Computed values

| formula | symmetry | functional | ε″ (interband, 0.5 eV) | ε″ (interband, 0.75 eV) | ε″ (interband, 1 eV) | ε″ (interband, 1.25 eV) | ε″ (interband, 1.5 eV) | ε″ (interband, 2 eV) |
|---|---|---|---|---|---|---|---|---|
| LiYbSb | Pnma | r2SCAN meta-GGA | 11 | 9.7 | 6.3 | 5.9 | 4.1 | 3.7 |